Simulation summary

When CdSnO2 (P21/m) (at 3 GPa) is calculated with PET-MAD-S 1.6+D3(BJ) (machine-learned potential), the cell volume per atom is 15.8 Å^3/atom. When Cs₂AgSbI₆ (P4/mmm) (at 6 GPa) is calculated with PBE+D3(BJ), the cell volume per atom is 36.1 Å^3/atom.